DFT results

| formula | system | theory | remark | result |
|---|---|---|---|---|
| gaseous Mn(OH)(hfac) | name: (hexafluoroacetylacetonato)(hydroxo)manganese | ωB97M-V//ωB97X-D3(BJ) | spin-contaminated | C 2p share of the extra electron's orbital in the relaxed anion 62 %; O 2p share of the extra electron's orbital in the relaxed anion 24 %; Mn 3d share of the extra electron's orbital in the relaxed anion 5 %; F 2p share of the extra electron's orbital in the relaxed anion 4 %; share of the extra electron's orbital in the relaxed anion that lies outside the free atoms' occupied shells 4 %; root-mean-square radius of the extra electron's orbital in the relaxed anion 2.0 Å |
| gaseous Mo(CO)4(py) | name: tetracarbonyl(pyridine)molybdenum | ωB97M-V//ωB97X-D3(BJ) | - | C 2p share of the extra electron's orbital in the relaxed anion 44 %; Mo 4d share of the extra electron's orbital in the relaxed anion 22 %; O 2p share of the extra electron's orbital in the relaxed anion 14 %; Mo 5s share of the extra electron's orbital in the relaxed anion 5 %; share of the extra electron's orbital in the relaxed anion that lies outside the free atoms' occupied shells 9 %; root-mean-square radius of the extra electron's orbital in the relaxed anion 2.4 Å |
| gaseous Cu(acac)(py) | name: (acetylacetonato)(pyridine)copper | ωB97M-V//ωB97X-D3(BJ) | - | C 2p share of the extra electron's orbital in the relaxed anion 69 %; N 2p share of the extra electron's orbital in the relaxed anion 26 %; share of the extra electron's orbital in the relaxed anion that lies outside the free atoms' occupied shells 4 %; root-mean-square radius of the extra electron's orbital in the relaxed anion 2.1 Å |